Mn2NiPd6 in #69 by r2SCAN -> modulus of the nickel nuclear quadrupole coupling e²Qq/h 28.7 MHz, max. NQR freq. (Ni) 14.4 MHz
Tl2BaThSe4 in P2/m by r²SCAN+rVV10 -> modulus of the thorium nuclear quadrupole coupling e²Qq/h 1320 MHz, max. NQR freq. (Th) 350 MHz